compound  symmetry  method  formation energy [eV per atom]
monoclinic Cl₄CsHgLi  P2, monoclinic  HSEsol  -1.51
orthorhombic H₂Na₄O₃  Pbam, orthorhombic  r²SCAN+rVV10  -1.40
NiPd3Zn  I4mm  r2SCAN  -0.25
rhombohedral Mn₂NiO₆Te  R3, rhombohedral  r²SCAN+U  -1.62